First-principles data

MgHf2CoIr2Al2 in P-4m2 / r2SCAN meta-GGA / nearest-neighbour Co–Al distance 2.69 Å / nearest-neighbour Hf–Co distance 2.69 Å / nearest-neighbour Hf–Ir distance 2.69 Å / nearest-neighbour Ir–Al distance 2.69 Å / nearest-neighbour Mg–Al distance 2.77 Å
YbRu2O6 in P-31m / r2SCAN meta-GGA / nearest-neighbour Ru–O distance 1.97 Å / nearest-neighbour Yb–O distance 2.25 Å